Calculated properties

We ran DFT-r2SCAN on orthorhombic Ca2Tl2O5 (space group No. 36) and found that its net spin moment is 0.0 μB/atom. When Au3Sn (space group Pm-3m) is calculated with DFT-r2SCAN, the net spin moment is 0.0 μB/atom. When rhombohedral Ge3Si2As (space group No. 166) is calculated with r2SCAN+D4, the K0 is 49 GPa. We ran DFT-r2SCAN on Ta9MnFe10Sb10 (space group P-4m2) and found that its K0 is 174 GPa.